DFT results

LaZn3As3 [Ama2]
functional: r²SCAN
hole mass (along b): 0.23 m_e
hole mass (along c): 0.54 m_e
hole mass (along a): 1.9 m_e

Ca2Ir2In3Ge [Cm], 193Ir Mössbauer spectrum
functional: r²SCAN
mean isomer shift against Ir metal: 0.26 mm/s

Hf3Mo3As2P [P-62m]
functional: r²SCAN
reflectance (450 nm): 51 %
reflectance (550 nm): 50 %
reflectance (633 nm): 50 %
reflectance (650 nm): 50 %

Mg5Pd4Sn [P4/mmm]
functional: r²SCAN
states at the Fermi level per eV per atom of its element (Pd 4d): 0.17
states at the Fermi level per eV per atom of its element (Sn 5s): 0.085
states at the Fermi level per eV per atom of its element (Sn 5p): 0.41

SrPd2ZnAl [I-4m2]
functional: r²SCAN
electrons per atom (filled shells, Pd 4d): 9.5
band centre from the Fermi level (filled shells, Pd 4d): -3.33 eV
electrons per atom (filled shells, Zn 3d): 10
band centre from the Fermi level (filled shells, Zn 3d): -7.38 eV
electrons per atom (filled shells, Al 3p): 2.4
band centre from the Fermi level (filled shells, Al 3p): -3.02 eV

Ta3Te4 [C2/m]
functional: r²SCAN
elastic constant (C44): 57.9 GPa
elastic constant (C55): 37.5 GPa
elastic constant (C66): 50.8 GPa
elastic constant (C15): -4.4 GPa
elastic constant (C25): 20.0 GPa
elastic constant (C35): 13.5 GPa

PuNbO6 [R-3]
functional: r²SCAN+U
mean Bader charge (Pu): 2.88 e
mean Bader charge (Nb): 2.92 e
mean Bader charge (O): -0.97 e

Pd12Au3Sb [P4/mmm]
functional: r²SCAN
shear modulus: 41.3 GPa
Young's modulus: 115 GPa
Poisson ratio: 0.39
density: 13.2 g/cm³
hydrostatic bulk modulus: 172 GPa
universal anisotropy index: 1.4

Sr2H2IBr [P4mm]
functional: r²SCAN+rVV10
electrons per atom (filled shells, H 1s): 1.7
band centre from the valence band top (filled shells, H 1s): -1.13 eV
electrons per atom (filled shells, I 5p): 5.7
band centre from the valence band top (filled shells, I 5p): -1.60 eV
electrons per atom (filled shells, Br 4p): 5.8
band centre from the valence band top (filled shells, Br 4p): -2.25 eV

Rb3Ac3PuO8 [R-3m]
functional: HSE
calculated least direct gap: 3.24 eV

RbIrPoO6 [P312]
functional: r²SCAN
distance to the next valence band of its spin: 0.15 eV

Ru2HfGa [P4/mmm]
functional: r²SCAN
unscreened plasma energy of free electrons: 5.09 eV
least unscreened plasma energy over polarisations: 4.57 eV
lowest plasmon: 16.77 eV
sunlight absorbed by an opaque piece: 50 %
daylight through a 10 nm film: 28 %
width of hyperbolic range: 0.00 eV

Mg2Co5NiB2 [P4/mbm]
functional: r²SCAN
mean Bader basin volume (Mg): 4.9 Å³
mean Bader basin volume (Co): 13.1 Å³
mean Bader basin volume (Ni): 12.5 Å³
mean Bader basin volume (B): 8.7 Å³

Sc6CP2Se3 [C2/m]
functional: r²SCAN
electrons per atom (filled shells, Se 4p): 4.8
band centre from the Fermi level (filled shells, Se 4p): -4.42 eV

TbIrIn [P-62m]
functional: r²SCAN
interband ε2 (0.5 eV): 71
interband ε2 (0.75 eV): 68
interband ε2 (1 eV): 37
interband ε2 (1.25 eV): 27
interband ε2 (1.5 eV): 24
interband ε2 (2 eV): 14

C9H20O4S2 [P-1]
functional: r²SCAN+rVV10
electron mass (at 2° from b): 0.76 m_e
electron mass (at 11° from [101]): 1.0 m_e
electron mass (at 22° from a): 1.7 m_e

LaCoPdSi2 [I-4m2]
functional: r²SCAN
net magnetic moment: 0.00 μB per atom

FrNa2BS3 [Pmmn]
functional: HSE
calculated least direct gap: 3.56 eV
calculated band gap with spin-orbit coupling: 3.45 eV
calculated least direct gap with spin-orbit coupling: 3.56 eV

La5Ga2Sn5 [C2/m]
functional: r²SCAN
electrons per atom (filled shells, La 5d): 2.1
band centre from the Fermi level (filled shells, La 5d): -1.82 eV
electrons per atom (filled shells, La 4f): 0.1
band centre from the Fermi level (filled shells, La 4f): -1.31 eV
electrons per atom (filled shells, Ga 4s): 1.1
band centre from the Fermi level (filled shells, Ga 4s): -6.77 eV

BaCrPdAs2 [I-4m2]
functional: r²SCAN
electrons per atom (filled shells, Ba 5p): 6.0
band centre from the Fermi level (filled shells, Ba 5p): -14.05 eV
electrons per atom (filled shells, Cr 3d): 5.0
band centre from the Fermi level (filled shells, Cr 3d): -2.14 eV
electrons per atom (filled shells, Pd 4d): 9.3
band centre from the Fermi level (filled shells, Pd 4d): -3.52 eV

TaCrP [P-62m]
functional: r²SCAN
nearest neighbours (Cr–P): 2.34 Å
nearest neighbours (Ta–P): 2.58 Å

Ca3Rh2Ga4 [C2/m]
functional: r²SCAN
shear modulus: 28.8 GPa
Young's modulus: 74.9 GPa
Poisson ratio: 0.30
density: 5.31 g/cm³
hydrostatic bulk modulus: 61.2 GPa
universal anisotropy index: 1.2

Fe2AuAl3 [P4/mmm]
functional: r²SCAN
net magnetic moment: 0.00 μB per atom

NaLi2MnBr6 [P1]
functional: HSE
calculated band gap: 1.10 eV